First-principles data

DD-PBE0 on HSE06 geometries run on wurtzite zinc oxide (space group P63mc, #186), N-Li pair (N(O)–Li(i)), charge +1, spin 1/2, about Cs symmetry, nucleus: Zn with 3 O at 1.91 to 2.08 Å, 1 N at 1.96 Å and 1 Li at 2.38 Å, 1.96 Å from the atom with the most spin, mean of 2 alike finished: quadrupole coupling constant of ⁶⁷Zn = 25.8 MHz, Voronoi spin population of the atom = 0.007 electrons